DFT results

When LaThVN4 (Cmcm) is calculated with hybrid DFT (HSE06), the calculated band gap with spin-orbit coupling is 0.00 eV.